Calculated properties

| Crystal | Case | Functional | Remark | Result |
|---|---|---|---|---|
| the reaction Si2H6* → 2 SiH3* on Si-terminated tetragonal MoSi2(112) precovered with 12.1 O per nm² | 1.24 nm² cell | optB88-vdW//rev-vdW-DF2 | the same calculation in rev-vdW-DF2 missed its lab check on clean surfaces' barriers; the layer has a lower arrangement that the search missed; the surface itself rearranges; the layer rearranges into a lower form than its reference; may include a further rebuilding of the surface; only an estimate, as no saddle converged | energy of the transition state relative to the gas-phase reactant 1.48 eV |
| the reaction Ir(MeCp)(cod)* → Ir(cyclo[C(CH2)CHCHCHCH])(cod)* + H* on Ir(111) | cod: 1,5-cyclooctadiene | RPBE//rev-vdW-DF2 | - | energy of the transition state relative to the gas-phase reactant 1.05 eV |
| the reaction AlH2I* → AlHI* + H* on Al/Ir-terminated IrAl(110) | - | RPBE//rev-vdW-DF2 | - | energy of the transition state relative to the gas-phase reactant -3.02 eV |
| N₂H₄* → 2 NH₂* on Cl-precovered Rh(111) (4.0 Cl/nm²) | periodic surface cell of 1.01 square nanometres | rev-vdW-DF2 | this method missed its lab check on clean surfaces' barriers; any barrier to entering the layer is left out | energy of the transition state relative to the gas-phase reactant -1.15 eV |
| decomposition of adsorbed Al(CH₃CH(CH₂)CH₃)2(Me-amd) to adsorbed Al(CH₃CH(CH₂)CH₃)2 and adsorbed Me-amd on the Al/Rh-terminated (110) surface of RhAl | Me-amd: N,N'-dimethylacetamidinate | RPBE//rev-vdW-DF2 | the top lies below the separated reactants or products | energy of the transition state relative to the gas-phase reactant 0.62 eV |
| reaction Mo((CH3)3CN)2(N(CH3)2)2* → Mo(CH3C(CH2)(CH3)N)((CH3)3CN)(N(CH3)2)2* + H* on Mo(110) precovered with 9.1 NH per nm² | periodic surface cell of 1.75 square nanometres | RPBE//rev-vdW-DF2 | the layer rearranges into a higher form than its reference, and a lower one may exist; getting through the layer probably has a higher barrier | energy of the transition state relative to the gas-phase reactant 3.98 eV |
| Cl loss from Al(CH₃)₂Cl* to give Al(CH₃)₂* and Cl* on the Al-terminated (001) facet of θ-CuAl₂ already covered by 21.9 Cu adatoms per nm² | periodic surface cell of 1.46 square nanometres | rev-vdW-DF2 | this method missed its lab check on clean surfaces' barriers; the layer has a lower arrangement that the search missed; the barrier may be too high, as the path starts above the reactants' lowest state; the surface itself rearranges; counts from the reactant's rearranged layer; the top may be too high, as its layer is in a higher form than the reactant's; the layer is metastable | energy of the transition state relative to the gas-phase reactant -0.93 eV; energy of the transition state less that on the clean surface, both relative to the gas -0.01 eV |
| the reaction SiH3Cl* → SiH2Cl* + H* on Si-terminated C49-TiSi2(021) (axes a < c < b) | - | RPBE//rev-vdW-DF2 | the saddle has no imaginary mode on a rigid slab | energy of the transition state relative to the gas-phase reactant 0.45 eV |
| reaction Ru(EtCp)2* → Ru(cyclo[C(CHCH3)CHCHCHCH])(EtCp)* + H* on Ru(0001) precovered with 10.1 H per nm² | periodic surface cell of 1.59 square nanometres | rev-vdW-DF2 | this method missed its lab check on clean surfaces' barriers; the search may have missed a lower arrangement of the layer; any barrier to entering the layer is left out | energy of the transition state relative to the gas-phase reactant -0.74 eV |
| the reaction cyclo[CH(CH3)CH2CH2CH2CH2]* → cyclo[C(CH3)CH2CH2CH2CH2]* + H* on Pt(111) | - | RPBE//rev-vdW-DF2 | - | energy of the transition state relative to the gas-phase reactant 1.52 eV |
| the reaction Co(iPr-amd)2* → Co(CH3CH(CH3)NC(CH2)NCH(CH3)CH3)(iPr-amd)* + H* on Si-terminated CoSi2(111) precovered with 5.4 Cl per nm² | 1.49 nm² cell, iPr-amd: N,N'-diisopropylacetamidinate | RPBE//rev-vdW-DF2 | may be bound too weakly, as this method favours another spin | energy of the transition state relative to the gas-phase reactant 1.58 eV |
| reaction Al(CH3CH(CH2)CH3)2(CH3)* → Al(CH3CH(CH2)CH3)2* + CH3* on Al-terminated Al3Ta(110) | - | r2SCAN+rVV10//rev-vdW-DF2 | the same calculation in rev-vdW-DF2 missed its lab check | energy of the transition state relative to the gas-phase reactant -1.16 eV |
| SiCl₃OC(CH₃)(CHC(CH₃)(O))* → SiCl₂OC(CH₃)(CHC(CH₃)(O))* + Cl* on Ni/Si-terminated NiSi(111) | - | optB88-vdW//rev-vdW-DF2 | the same calculation in rev-vdW-DF2 missed its lab check; the saddle is mainly another motion than the bond's breaking | energy of the transition state relative to the gas-phase reactant -1.28 eV |
| HCN* → CN* + H* on Al/Ni-terminated NiAl(110) with 7.5 preadsorbed Al(CH₃) per nm² | periodic surface cell of 0.94 square nanometres | r2SCAN+rVV10//rev-vdW-DF2 | the same calculation in rev-vdW-DF2 missed its lab check on clean surfaces' barriers; the barrier may be too high, as the path starts above the reactants' lowest state; the saddle has no imaginary mode on a rigid slab; the layer rearranges into a higher form than its reference, and a lower one may exist | energy of the transition state relative to the gas-phase reactant 1.45 eV; energy of the transition state less that on the clean surface, both relative to the gas 1.88 eV |
| loss of one H atom from adsorbed BH₂I to the Cu(111) surface, leaving BHI* and H* | - | r2SCAN+rVV10//rev-vdW-DF2 | the same calculation in rev-vdW-DF2 missed its lab check; only an estimate, as no saddle converged; a reactant or product has no intact minimum | energy of the transition state relative to the gas-phase reactant -0.41 eV |
| reaction RuO4* → RuO3* + O* on Al-terminated RuAl(100) precovered with 2.8 CH3 per nm² | periodic surface cell of 1.07 square nanometres | RPBE//rev-vdW-DF2 | the barrier may be too high, as the path starts above the reactants' lowest state | energy of the transition state relative to the gas-phase reactant -4.85 eV; energy of the transition state less that on the clean surface, both relative to the gas 0.66 eV |
| cyclo[C(CH₂CH₃)CH₂CH₂CH₂CH]* ⟶ cyclo[C(CH₂CH₃)CH₂CH₂CHCH]* + H* on NiSi₂(111) with Si termination | - | RPBE//rev-vdW-DF2 | - | energy of the transition state relative to the gas-phase reactant 1.12 eV |